First-principles data

Calculations on aqueous GeH2-Ge on an edge of a ten-atom cage cut from germanium and capped with H, as on a (100) face (before any attack on the bond shown by the dash) with B3LYP-D4/C-PCM yield an internuclear distance of the scissile Ge–Ge bond to the leaving group of 2.441 Å.
With B3LYP-D4/C-PCM, we obtain for the third transition state in the aqueous cleavage of the Ge-Ge bond of Ge(GeH3)(OH)2-GeH3 (a cluster model of germanium) by HF2⁻ (no further explicit waters, etchant at 1 mol/L, associative path; at this point: 2 H transfers) an internuclear distance of the scissile Ge–Ge bond to the leaving group of 4.170 Å and a magnitude of the imaginary wavenumber of 1353 cm-1.
With B3LYP-D4/C-PCM, we obtain for the third transition state in the aqueous cleavage of the Ge-Ge bond of Ge(GeH3)(OH)2-GeH3 (a cluster model of germanium) by OH⁻ (4 further explicit waters, etchant at 1 mol/L, associative path; at this point: H transfer) an internuclear distance of the scissile Ge–Ge bond to the leaving group of 4.137 Å and a magnitude of the imaginary wavenumber of 1401 cm-1.
With B3LYP-D4/C-PCM, we obtain for the first intermediate in the aqueous cleavage of the Ge-Ge bond of Ge(OGeH3)3-GeH3 (a cluster model of germanium under its native oxide) by HF (3 further explicit waters, etchant at 1 mol/L, associative path; at this point: adduct) an internuclear distance of the scissile Ge–Ge bond to the leaving group of 2.435 Å, a Ge–F bond distance (new bond) of 1.985 Å and an angle between the newly formed bond and the leaving-group bond of 85 deg.